Simulation summary

Formula; Space group; System; Theory; Average Al–O bond length over 2 bonds to the defect Al [angstrom]
α-quartz SiO2; P3221; Al on Si's site next to interstitial Cu, charge 0, C1 symmetry; HSE06 at r2SCAN's lattice; 1.700